First-principles data

formula  space group  functional  formation enthalpy [eV per atom]
Sc3B5P8  Pm  PET-OMat-S (machine-learned potential)  -0.4